Simulation summary

We ran MS2 on GaAlN<sub>2</sub> (space group #123) (-3% [001] uniaxial strain) and found that its calculated smallest direct gap is 2.004 eV.